Simulation summary

With r2SCAN, we obtain for tetragonal TaZnGa2 in P4/mmm, #123 a ΔEf of -0.1 eV atom⁻¹. With r2SCAN, we obtain for tetragonal Mg2Rh5PtB2 in P4/mbm, #127 a ΔEf of -0.5 eV atom⁻¹.